Calculated properties

Q: What does PBEsol+SOC give for monoclinic O1 Se2 V1 Y1 (C2/m) (under an applied pressure of 10 GPa)?
A: The D(E) averaged from about 0.2 eV below to about 0.2 eV above E_F is 0.710 states/eV per atom, the maximum atom-resolved spin moment is 1.810 μB and the largest absolute orbital contribution to an atom's magnetic moment is 0.039 μB.

Task: estimate the DFT-LDA result for SrAu2PdGe (Imm2).
Answer: D(E) averaged from about 0.2 eV below to about 0.2 eV above E_F 0.455 states/eV per atom

Task: estimate the r2SCAN-L result for rhombohedral digallium tritelluride (R-3m) (lattice fixed to that of In2Te3).
Answer: D(E) averaged from about 0.2 eV below to about 0.2 eV above E_F 0.492 states/eV per atom

Q: What does rev-vdW-DF2 give for tetragonal Rh2 Sn2 Sr1 (I4/mmm) (lattice fixed to that of SrAg2Sn2)?
A: The D(E) averaged from about 0.2 eV below to about 0.2 eV above E_F is 0.769 states/eV per atom.

Q: What does rVV10 give for HfTe2 (P63mc)?
A: The D(E) averaged from about 0.2 eV below to about 0.2 eV above E_F is 0.278 states/eV per atom.

Q: What does WC give for tetragonal Ca1 Cu1 Ru1 Si2 (I-4m2)?
A: The D(E) averaged from about 0.2 eV below to about 0.2 eV above E_F is 0.552 states/eV per atom.

Task: estimate the mBEEF result for hexagonal S1 Sn1 Te1 (P63mc) (-1% uniaxial deformation along [1-100]).
Answer: D(E) averaged from about 0.2 eV below to about 0.2 eV above E_F 0.205 states/eV per atom

Task: estimate the HSEsol result for iridium.
Answer: D(E) averaged from about 0.2 eV below to about 0.2 eV above E_F 0.707 states/eV per atom and avg. Fermi velocity v_F 9.769 10⁵ m/s